Task: estimate the DFT-PBEsol result for CdZn5S2Se4 [P1].
Answer: theoretical widest gap near the Fermi level 1.221 eV and theoretical gap between filled and empty levels 1.221 eV

Q: What does MACE-MPA-0 (machine-learned potential) give for Cu2CdGeSe2S2 [Fmm2]?
A: The formation energy is -0.4 eV per atom.

Q: What does DFT (r2SCAN) give for the (001) surface of Nb8Fe [Fmmm] (20.5 Å film)?
A: The work function is 4.6 eV.

Task: estimate the SevenNet-0 (machine-learned potential) result for a neutral Au-on-Cu antisite (Au_Cu) (site 1 of 7) in RhAuCu14 [Amm2] (48-atom supercell, referenced to the pure elements).
Answer: formation energy 0.0 eV

Q: What does MACE-MPA-0 (machine-learned potential) give for a (110) slab of MnCoCdSi [P4mm] (film thickness 3.9 Å)?
A: The surface energy is 1.2 J/m².

Task: estimate the r2SCAN+rVV10 result for the (010) surface of Pb2Sn2SeTe3 [C2/m] (11.1 Å film).
Answer: ionization potential 4.5 eV

Q: What does hybrid DFT (HSE06) give for a neutral Sc self-interstitial (Sc_i) in AcScTeO6 [P312] (27-atom supercell, referenced to the pure elements) (remark: doubtful: it includes the strain energy of another functional's geometry)?
A: The formation energy is -2.1 eV.

Q: What does DFT (r2SCAN) give for a (100) surface slab of Ca2MgPt2 (thickness ≈ 9 Å, Sr substituted for the outermost Ca) (remark: doubtful)?
A: The density of states within about 0.2 eV of the Fermi level is 0.467 states/eV per atom.

Q: What does MS-B86bl give for the (0001) surface of FeCu2Al4 [R-3m] (19.7 Å film) (remark: doubtful)?
A: The work function is 4.4 eV.

Task: estimate the DFT (LDA) result for Pt substituting for Ni in Ni2As [Fm-3m] (1 in 16) (remark: doubtful: it includes the strain energy of another functional's geometry).
Answer: substitution energy 0.4 eV

Q: What does vdW-DF3-opt2 give for a (100) slab of Hg3Zn2Te5 [C2] (film thickness 20.0 Å)?
A: The theoretical smallest direct gap is 0.550 eV.

Q: What does HSE12s give for Si substituting for As (12-fold site) in Ca2Mg5As3N2 [I4/mmm] (1 in 12)?
A: The density of states within about 0.4 eV of the Fermi level is 0.320 states/eV per atom.

Q: What does rSCAN give for Zr2CoNi2PdGe3 [Amm2]?
A: The theoretical band gap is 0.0 eV.

Task: estimate the DFT (r2SCAN) result for Ti replacing vanadium (Ti_V) (site 2 of 2) in YInV2O8 [I-4m2] (on 1 of 8 sublattice sites).
Answer: lattice constant a 7.004 Å, lattice constant c 6.305 Å, mean distance from the doped site to its 4 nearest neighbours 1.803 Å and change in volume per atom 0.947 %

Q: What does DFT-PBEsol give for a (100) slab of TaNb6 [I4/mmm] (film thickness 8.2 Å)?
A: The work function is 3.7 eV.

Task: estimate the DFT (r2SCAN) result for Si substituting for C in W2C [Pbcn] (1 in 8).
Answer: substitution energy 3.7 eV

Q: What does r2SCAN+rVV10 give for Na replacing Bi (Na_Bi) in trirutile-type MgBi2O6 (on 1 of 8 sublattice sites)?
A: The net spin moment of the cell is 4 μB and the largest spin moment on one atom is 0.798 μB.

Task: estimate the DFT (r2SCAN) result for Au replacing Co (Au_Co) (site 3 of 3) in Mn2Fe9Co5 [P4/mmm] (on 1 of 10 sublattice sites) (remark: doubtful: it includes the strain energy of another functional's geometry).
Answer: substitution energy 1.3 eV

Q: What does rMS-RPBEl give for FePd6Al [P4/mmm]?
A: The density of states within about 0.4 eV of the Fermi level is 0.752 states/eV per atom, the spin polarisation near the Fermi level is -11.04 % and the largest spin moment on one atom is 3.439 μB.

Q: What does HISS give for ScBiO4 [P2/c]?
A: The theoretical band gap is 3.6 eV.

Q: What does DD-r2SCANH give for O replacing F (O_F) (next to 8 F, 1 La, 1 Na and 2 Sr) in NaSrLaF6 [P3] (8.33% O doping) (remark: doubtful)?
A: The theoretical widest gap near the Fermi level is 7.516 eV.

Q: What does rMS-RPBEl give for Cl substituting for C in TaMo3CN3 [P3m1] (1 in 4) (remark: doubtful: the average over energy may be far from the value at the Fermi level itself, and can even change the other way)?
A: The density of states within about 0.4 eV of the Fermi level is 0.362 states/eV per atom.

Q: What does hybrid DFT (HSE06) give for the (10-10) surface of Sc2InN [P63/mmc] (11.2 Å film) (remark: doubtful: it includes the strain energy of another functional's geometry)?
A: The surface energy is 1.8 J/m².

Task: estimate the HISS result for a (001) slab of ScTi3 [Pmmn] (film thickness 10.4 Å) (remark: doubtful: it includes the strain energy of another functional's geometry).
Answer: surface energy 1.8 J/m²

Q: What does DFT (r2SCAN) give for Ta substituting for V (next to 2 Ti, 3 V and 9 W) in Ti2V5W5 [P3m1] (1 in 15)?
A: The density of states within about 0.4 eV of the Fermi level is 1.130 states/eV per atom.

Task: estimate the r2SCAN+rVV10 result for Fe replacing Ti (Fe_Ti) in half-Heusler TiPtGe (on 1 of 8 sublattice sites).
Answer: net spin moment of the cell 4 μB and largest spin moment on one atom 3.532 μB

Task: estimate the DFT (LDA) result for a (11-20) slab of HfTeH2 [R3m] (film thickness 5.3 Å).
Answer: theoretical band gap 0.7 eV

Task: estimate the PET-OMat-S+D3(BJ) (machine-learned potential) result for In2Al2BAs2P3 [Cm].
Answer: volume 21 Å³ per atom

Task: estimate the DFT (LDA) result for TlZnCl3 [Cc].
Answer: theoretical widest gap near the Fermi level 3.964 eV and theoretical gap between filled and empty levels 3.964 eV

Q: What does DFT-PBEsol give for In replacing Sn (In_Sn) (next to 2 Ge and 2 Sn) in Sn3SiGe4 [Pmm2] (on 1 of 12 sublattice sites)?
A: The lattice constant a is 4.119 Å, the lattice constant b is 4.253 Å, the lattice constant c is 12.15 Å, the mean distance from the doped site to its 4 nearest neighbours is 2.679 Å and the change in volume per atom is -0.294 %.

Q: What does hybrid DFT (HSE06) give for Ga replacing Sn (Ga_Sn) in CaSn2Br6 [C2/m] (on 1 of 6 sublattice sites)?
A: The theoretical widest gap near the Fermi level is 1.923 eV and the theoretical gap between filled and empty levels is 0.000 eV.

Q: What does SevenNet-0 (machine-learned potential) give for a neutral vacancy on the Hg sublattice (V_Hg) (site 2 of 3) in Hg3Zn3Se2Te4 [Cm] (36-atom supercell, referenced to the pure elements)?
A: The formation energy is 0.4 eV.